triclinic NbSiS<sub>2</sub>Br<sub>6</sub> [P-1] / r2SCAN+D4 / ρ<sub>calc</sub> 3.54 g/cm³